Calculated properties

crystal; space group; functional; result
MgNiGe2; Pbam, orthorhombic; DFT (r2SCAN); "density ρ 6.11 g/cm³; decomposition energy ΔE_d (compound minus competing phases) 130 meV atom⁻¹; cohesive energy of the solid 3.67 eV/atom; D(E_F) 0.32 per eV per atom"
KGeBrCl2; Pna2_1, orthorhombic; r2SCAN+rVV10; "density ρ 2.95 g/cm³; decomposition energy ΔE_d (compound minus competing phases) 26 meV atom⁻¹; cohesive energy of the solid 3.22 eV/atom"
PdPtSn2; P-3m1, trigonal; DFT (r2SCAN); "density ρ 11.06 g/cm³; decomposition energy ΔE_d (compound minus competing phases) -1 meV atom⁻¹; cohesive energy of the solid 4.63 eV/atom; D(E_F) 0.38 per eV per atom"
YInS3; R-3, rhombohedral; r2SCAN+rVV10; "density ρ 4.23 g/cm³; decomposition energy ΔE_d (compound minus competing phases) 51 meV atom⁻¹; cohesive energy of the solid 4.80 eV/atom"